Computed values

Within GGA-PBE, HfVO4 (P-4m2) (remark: without LO-TO splitting) is found to have a highest phonon wavenumber at q = 0 (without LO–TO splitting) of 683 cm^-1.
PbSnS2 (R-3m, #166) was studied in LDA (remark: without LO-TO splitting), where its highest phonon wavenumber at q = 0 (without LO–TO splitting) equals 232 cm^-1.
Within PET-OMat-S (machine-learned potential), Al2SbAs (R3m, #160) (-1.6% (0001) biaxial strain) (remark: without LO-TO splitting) is found to have a highest phonon wavenumber at q = 0 (without LO–TO splitting) of 353 cm^-1.
Within GGA-PBE, cubic perovskite SrZrO3 (remark: without LO-TO splitting) is found to have a highest phonon wavenumber at q = 0 (without LO–TO splitting) of 531 cm^-1.
Within GGA-PBEsol, Sc3AlN4 (P4/mmm, #123) ([110] axis strained uniaxially by +1.2%) (remark: without LO-TO splitting) is found to have a highest phonon wavenumber at q = 0 (without LO–TO splitting) of 747 cm^-1.
Within MACE-MPA-0 (machine-learned potential), ZrTiH4 (C2/m, #12) (remark: doubtful; without LO-TO splitting) is found to have a highest phonon wavenumber at q = 0 (without LO–TO splitting) of 1259 cm^-1.
Within GGA-PBE, AlBN2 (P3m1, #156) (remark: without LO-TO splitting) is found to have a highest phonon wavenumber at q = 0 (without LO–TO splitting) of 1003 cm^-1.
Mg2CdZnSe4 (R-3m, #166) was studied in MACE-MPA-0 (machine-learned potential) (remark: without LO-TO splitting), where its highest phonon wavenumber at q = 0 (without LO–TO splitting) equals 281 cm^-1.